First-principles data

When a single Ru adatom on the W(110) surface whose outermost layer is one-quarter Cr is calculated with PBEsol (remark: the added element's arrangement is assumed), the nearest W neighbor distance in the transition-state geometry of the most favorable hop is 2.33 Å, the vertical distance above the clean surface's outermost atom at the saddle of the minimum-barrier hop is 1.84 Å, the q_Bader(TS), lowest-barrier hop is -0.51 e and the adatom spin moment magnitude (Hirshfeld) at the lowest-barrier hopping saddle point is 0.00 Bohr magnetons.